Computed values

## Mo2SeTe3 (space group P3m1)
rev-vdW-DF2 results
me*: 0.52 mₑ

## GeFCl (space group P4/nmm)
PW91 results
me*: 0.50 mₑ